Simulation summary

Formula & Case & Theory & Remark & Result \\
\hline
amorphous As2Se3 & reaction Se-Se + H2O → Se-OH + H-Se of one molecule with one Se-Se bond, at one 2.36 Å bond picked for a low product, with the attacked Se bonded to 1 Se and 1 As, and the leaving Se to 1 Se and 1 As at an angle of 108° to the bond & r²SCAN+rVV10 & a learned potential made the glass; other bonds change too; the highest of 2 saddles; a higher saddle may lie on the way & zero-point energy correction to the transition-state energy relative to the free gas and the empty glass -0.06 eV \\
amorphous Si40O70 (SiOₓ, x = 1.75) & reaction Si-O + HCl → Si-Cl + H-O of one molecule with one Si-O bond, at one 1.64 Å bond picked for a low product, with the attacked Si bonded to 3 O and 1 Si, and the leaving O to 2 Si at an angle of 139° to the bond & r²SCAN+rVV10 & the glass is a bond-switching model; rough, as the saddle's unstable mode wasn't resolved & zero-point energy correction to the transition-state energy relative to the free gas and the empty glass 0.07 eV \\
methyl-terminated OSG (SiCOH) with Me/Si ≈ 0.33 (Si30C10O55H30 cell) & reaction Si-O + CH3OH → Si-OCH3 + H-O of one molecule with one Si-O bond, single typical site: bond length 1.62 Å, Si under attack with 4 O neighbors, departing O with 2 Si neighbors and a bond angle of 136° & r²SCAN+rVV10 & the glass is a bond-switching model; the highest of 2 saddles & zero-point energy correction to the transition-state energy relative to the free gas and the empty glass -0.03 eV \\
amorphous SiOₓ with x = 1.5 (modelled as Si44O66) & reaction Si-O + NH3 → Si-NH2 + H-O of one molecule with one Si-O bond, at one 1.63 Å bond picked for a low transition state, with the attacked Si bonded to 3 O and 1 Si, and the leaving O to 2 Si at an angle of 157° to the bond & r²SCAN+rVV10 & the glass is a bond-switching model; the highest of 2 saddles; a higher saddle may lie on the way & zero-point energy correction to the transition-state energy relative to the free gas and the empty glass 0.10 eV \\
NH2/NH-terminated a-Si3N4 (4.3 NH2 nm⁻², 4.3 NH nm⁻²) & etch step (*N)2(*NH)SiF + HF(g) → (*N)(*NH)SiF2 + *NH (HF breaking the Si-N back bond (to *N)), Si site with initial bond lengths Si-F 1.61 Å and Si-N 1.70, 1.78, 1.82 Å, breaking the 1.78 Å bond, 1.16 nm² cell & r²SCAN+rVV10 & one patch of a glass that a learned potential made; one site of one small amorphous model; the surface is metastable, as it has a lower form & ZPE correction to E_TS (referenced to the separated reactants) 0.04 eV \\
GeSe (amorphous) & reaction Ge-Se + NH3 → Ge-NH2 + H-Se of one molecule with one Ge-Se bond, a 2.4 Å bond chosen as representative, in a 94° Ge–Se–Ge bridge, with 2 Se and 2 Ge on the attacked Ge and 2 Ge on the leaving Se & r²SCAN+rVV10 & a learned potential made the glass; other bonds change too; a higher saddle may lie on the way & zero-point energy correction to the transition-state energy relative to the free gas and the empty glass -0.06 eV \\
Si(100)-(2×1), with one H on each dimer atom & etch step Cl(g) → Cl (on its neighbour Si), with the surface's Si-Si parted (the first reaction of Cl• near the Si-Si back bond of (*Si)2(*SiH)SiCl), 1.18 nm² cell & r²SCAN+rVV10 & its electronic state is in doubt; the etchant has already bound at the start; the saddle may be that of another motion; without the halogen atom's spin-orbit coupling & ZPE(TS) − ZPE(separated reactants) 0.00 eV \\
amorphous SiOCN (hydrogen content 11 at.%, cell composition Si40O40N18C10H14) & reaction Si-O + HBr → Si-Br + H-O of one molecule with one Si-O bond, a single typical 1.64 Å bond between the attacked Si (bound to 2 O, 2 C) and the leaving O (bound to 2 Si, bond angle 120°) & r²SCAN+rVV10 & the glass is a bond-switching model; rough, as the saddle's unstable mode wasn't resolved; a higher saddle may lie on the way & zero-point energy correction to the transition-state energy relative to the free gas and the empty glass 0.14 eV \\
GeO2 (amorphous) & reaction Ge-O + HCl → Ge-Cl + H-O of one molecule with one Ge-O bond, single typical site: bond length 1.74 Å, Ge under attack with 4 O neighbors, departing O with 2 Ge neighbors and a bond angle of 126° & r²SCAN+rVV10 & a learned potential made the glass; the highest of 2 saddles; rough, as the saddle's unstable mode wasn't resolved; the attacked bond doesn't fully break & zero-point energy correction to the transition-state energy relative to the free gas and the empty glass 0.12 eV \\
amorphous La2Si2O7 & reaction Si-O + CH3OH → Si-OCH3 + H-O of one molecule with one Si-O bond, at one 1.62 Å bond picked for a low transition state, with the attacked Si bonded to 4 O, and the leaving O to 1 Si and 2 La at angles of 85° and 125° to the bond & r²SCAN+rVV10 & a learned potential made the glass; other bonds change too; rough, as the saddle's unstable mode wasn't resolved & zero-point energy correction to the transition-state energy relative to the free gas and the empty glass 0.07 eV \\
GeS2 (amorphous) & reaction Ge-S + NH3 → Ge-NH2 + H-S of one molecule with one Ge-S bond, single typical site: bond length 2.23 Å, Ge under attack with 4 S neighbors, departing S with 2 Ge neighbors and a bond angle of 109° & r²SCAN+rVV10 & a learned potential made the glass; a higher saddle may lie on the way & zero-point energy correction to the transition-state energy relative to the free gas and the empty glass -0.02 eV \\
Si2N2O (amorphous) & reaction Si-O + CH3OH → Si-OCH3 + H-O of one molecule with one Si-O bond, a single typical 1.64 Å bond between the attacked Si (bound to 1 O, 3 N) and the leaving O (bound to 2 Si, bond angle 128°) & r²SCAN+rVV10 & a learned potential made the glass; the attacked bond doesn't fully break & zero-point energy correction to the transition-state energy relative to the free gas and the empty glass 0.05 eV \\